DFT results

rhombohedral S$_4$Sc$_5$Se (space group R-3m)
functional: GGA-PBEsol
shear modulus: 54 GPa
elastic modulus (E): 138 GPa